DFT results

Q: What does HSE06 give for PdSeS (space group P212121, no. 19) (carriers: electrons)?
A: The minimum direct CB1–CB2 splitting near the CBM (HSE06, up to 5 eV) is 0.04 eV and the limited conduction-band DOS effective mass from HSE06 is 1.09 m₀.

Task: estimate the HSE06 result for Tl2ICl (space group I-4m2) (carriers: electrons).
Answer: minimum direct CB1–CB2 splitting near the CBM (HSE06, up to 5 eV) 0.48 eV

Q: What does HSE06 give for calcium chloride iodide (space group C2/m, no. 12)?
A: The minimum direct CB1–CB2 splitting near the CBM (HSE06, up to 5 eV) is 0.01 eV and the limited conduction-band DOS effective mass from HSE06 is 0.86 m₀.

Task: estimate the HSE06 result for MgGaAsS (space group R3m, no. 160).
Answer: minimum direct CB1–CB2 splitting near the CBM (HSE06, up to 5 eV) 1.20 eV

Task: estimate the HSE06 result for GeSb2I2 (space group R-3m, no. 166).
Answer: minimum direct CB1–CB2 splitting near the CBM (HSE06, up to 5 eV) 0.46 eV

Task: estimate the HSE06 result for Bi12TiO20 (space group I23) (carriers: electrons).
Answer: minimum direct CB1–CB2 splitting near the CBM (HSE06, up to 5 eV) 0.00 eV

Task: estimate the HSE06 result for ScAsSe3 (space group P63/m, no. 176) (carriers: electrons).
Answer: minimum direct CB1–CB2 splitting near the CBM (HSE06, up to 5 eV) 0.01 eV and limited conduction-band DOS effective mass from HSE06 1.10 m₀

Q: What does HSE06 give for ScAlCO (space group P-3m1, no. 164)?
A: The minimum direct CB1–CB2 splitting near the CBM (HSE06, up to 5 eV) is 1.08 eV and the limited conduction-band DOS effective mass from HSE06 is 1.72 m₀.

Q: What does HSE06 give for MgCdZn2Te4 (space group Pm) (carriers: both)?
A: The minimum direct CB1–CB2 splitting near the CBM (HSE06, up to 5 eV) is 0.82 eV, the hole mass mh along the lowest-mass direction with the HSE06 hybrid functional is 0.33 m₀, the HSE06-calculated hole mass mh along the highest-mass direction is 1.36 m₀, the assured valence-band density of states effective mass at the HSE06 level is 0.48 m₀, the valence-band Nv*K* at the HSE06 level is 1.0 and the assured Nv*K* for holes (HSE06) is 1.0.

Task: estimate the HSE06 result for AgIn5S8 (space group F-43m).
Answer: minimum direct CB1–CB2 splitting near the CBM (HSE06, up to 5 eV) 1.26 eV and limited conduction-band DOS effective mass from HSE06 0.14 m₀

Task: estimate the HSE06 result for ZrSe2S (space group P21/m, no. 11) (carriers: electrons).
Answer: minimum direct CB1–CB2 splitting near the CBM (HSE06, up to 5 eV) 0.15 eV and limited conduction-band DOS effective mass from HSE06 0.76 m₀

Task: estimate the HSE06 result for AuSbSe (space group Pca21, no. 29).
Answer: minimum direct CB1–CB2 splitting near the CBM (HSE06, up to 5 eV) 0.36 eV and mean intralayer effective mass of electrons with the HSE06 hybrid functional 0.26 m₀